DFT results

face-centered cubic Pt(111) on top of rhombohedral NaRhO2(0001), fit 2 by r²SCAN+rVV10 (remark: this method failed a lab check: work of separation) => work of separation per unit area 1.31 J m⁻²
β-TeO3(01-12) on top of B1 KI(100) by r²SCAN+rVV10 => work of separation per unit area 0.785 J m⁻², minimum distance across the interface d_min 2.45 Å, dipole-induced potential shift at the interface 3.95 eV
P4/mmm BaNb4O6(001) on P63/mmc Tc(10-10) by r²SCAN+rVV10 => work of separation per unit area 2.44 J m⁻², minimum distance across the interface d_min 2.12 Å, contact potential difference Φ(BaNb4O6) − Φ(Tc) -1.41 eV
Fm-3m Ag(100) on P4/nmm BaHBr(001) by r²SCAN+rVV10 (remark: this method failed a lab check: work of separation) => work of separation per unit area 0.446 J m⁻²
tetragonal ZrAl3(001) on top of cubic NbN(100) by r²SCAN+rVV10 => work of separation per unit area 2.18 J m⁻², minimum distance across the interface d_min 2.00 Å, contact potential difference Φ(ZrAl3) − Φ(NbN) 1.00 eV
cubic ZrRu(100) on top of cubic ZnTe(110) by r²SCAN+rVV10 (remark: this method failed a lab check: work of separation) => work of separation per unit area 2.14 J m⁻²
tetragonal Ti5Si4(101) on top of rhombohedral AlF3(01-12) by r²SCAN+rVV10 (remark: this method failed a lab check: work of separation) => work of separation per unit area 1.14 J m⁻²
trigonal Ni2In3(01-11) on top of hexagonal TiB2(10-12) by r²SCAN+rVV10 => work of separation per unit area 2.97 J m⁻², minimum distance across the interface d_min 2.07 Å, contact potential difference Φ(Ni2In3) − Φ(TiB2) 0.856 eV
cubic GaP(110) on top of cubic Cu3NbS4(110) by r²SCAN+rVV10 => work of separation per unit area 0.759 J m⁻², minimum distance across the interface d_min 2.21 Å, dipole-induced potential shift at the interface -1.28 eV
orthorhombic OsAs2(010) on top of monoclinic Ga4GeO8(20-1), fit 2 by r²SCAN+rVV10 => work of separation per unit area 0.648 J m⁻², minimum distance across the interface d_min 2.24 Å, dipole-induced potential shift at the interface -1.42 eV
orthorhombic Cr3C2(001) on top of orthorhombic Si2N2O(110) by r²SCAN+rVV10 (remark: this method failed a lab check: work of separation) => work of separation per unit area 2.72 J m⁻²
Pbcn V2C(010) on F-43m GaN(110) by r²SCAN+rVV10 (remark: this method failed a lab check: work of separation) => work of separation per unit area 3.35 J m⁻²
fcc Co(110) on top of orthorhombic AlGaN2(100) [wurtzite (11-20)], fit 2 by r²SCAN+rVV10 (remark: this method failed a lab check: work of separation) => work of separation per unit area 2.30 J m⁻²
cubic YN(100) on top of orthorhombic MgGeN2(100) by r²SCAN+rVV10 => work of separation per unit area 1.54 J m⁻², minimum distance across the interface d_min 1.96 Å, dipole-induced potential shift at the interface -1.17 eV
tetragonal SrO2(001) on top of orthorhombic MgTe2O5(001) by r²SCAN+rVV10 => work of separation per unit area 0.238 J m⁻², minimum distance across the interface d_min 2.44 Å, dipole-induced potential shift at the interface -0.0355 eV
C11b TaNi2(001) on top of SnSe(010) [Cmcm] by r²SCAN+rVV10 (remark: this method failed a lab check: work of separation) => work of separation per unit area 1.49 J m⁻²
cubic Ca(110) on top of hexagonal CaIn2P2(10-10), fit 2 by r²SCAN+rVV10 (remark: this method failed a lab check: work of separation) => work of separation per unit area 1.64 J m⁻²
stannite-type Cu2CdGeTe4(103) on top of rhombohedral MoS2(0001) by r²SCAN+rVV10 => work of separation per unit area 0.251 J m⁻², minimum distance across the interface d_min 2.28 Å, dipole-induced potential shift at the interface 0.0724 eV
cubic Ar(111) on top of β-SiB3(110) by r²SCAN+rVV10 => work of separation per unit area 0.172 J m⁻², minimum distance across the interface d_min 3.28 Å, dipole-induced potential shift at the interface -0.280 eV
monoclinic Cu6Sn5(001) on top of CsCl-type YAg(100) by r²SCAN+rVV10 => work of separation per unit area 2.77 J m⁻², minimum distance across the interface d_min 2.81 Å, contact potential difference Φ(Cu6Sn5) − Φ(YAg) 1.14 eV
cubic BP(110) on top of rhombohedral KPrTe2(10-14) by r²SCAN+rVV10 => work of separation per unit area 0.757 J m⁻², minimum distance across the interface d_min 2.40 Å, dipole-induced potential shift at the interface 1.19 eV
cubic SrTl(110) on top of tetragonal InGaP2(112) [zincblende (110)], fit 2 by r²SCAN+rVV10 (remark: this method failed a lab check: work of separation) => work of separation per unit area 1.42 J m⁻²
rhombohedral Ga2O3(01-12) on top of 4H SiC(11-20) by r²SCAN+rVV10 => work of separation per unit area 3.80 J m⁻², minimum distance across the interface d_min 1.67 Å, dipole-induced potential shift at the interface -0.742 eV
hexagonal Cr2AlC(10-10) on top of cubic TiNiSn(110) by r²SCAN+rVV10 (remark: this method failed a lab check: work of separation) => work of separation per unit area 2.74 J m⁻²
orthorhombic CuSe2(010) on top of hexagonal Co(0001) by r²SCAN+rVV10 => work of separation per unit area 2.17 J m⁻², minimum distance across the interface d_min 2.34 Å, contact potential difference Φ(CuSe2) − Φ(Co) 0.203 eV
cubic ZrO2(111) on top of InSe(0001) [P-6m2] by r²SCAN+rVV10 => work of separation per unit area 0.262 J m⁻², minimum distance across the interface d_min 3.22 Å, dipole-induced potential shift at the interface 0.00834 eV
cubic CdS(110) on top of orthorhombic Si2CN4(100) by r²SCAN+rVV10 => work of separation per unit area 0.645 J m⁻², minimum distance across the interface d_min 2.15 Å, dipole-induced potential shift at the interface -0.278 eV
ZrO2(111) (baddeleyite structure)–Mo(110) interface by r²SCAN+rVV10 (remark: this method failed a lab check: a work of adhesion's change between two substrates) => interface separation energy 1.85 J m⁻², min(W_sep, 2γ_metal) 1.85 J m⁻², wetting angle 117 deg
hexagonal TiB2(10-12) on top of wurtzite-stannite Cu2MgSiS4(010) by r²SCAN+rVV10 (remark: this method failed a lab check: work of separation) => work of separation per unit area 2.16 J m⁻²
cubic CsF(100) on top of high-temperature BaGeO3(001) by r²SCAN+rVV10 => work of separation per unit area 0.386 J m⁻², minimum distance across the interface d_min 2.62 Å, dipole-induced potential shift at the interface -1.05 eV
KCl(110) (rock salt structure)–Ti(0001) interface by r²SCAN+rVV10 (remark: this method failed a lab check: a work of adhesion's change between two substrates) => interface separation energy 0.750 J m⁻², min(W_sep, 2γ_metal) 0.752 J m⁻², wetting angle 133 deg
face-centered cubic Ag(111) on top of orthorhombic perovskite GdGaO3(100) by r²SCAN+rVV10 (remark: this method failed a lab check: work of separation) => work of separation per unit area 0.967 J m⁻²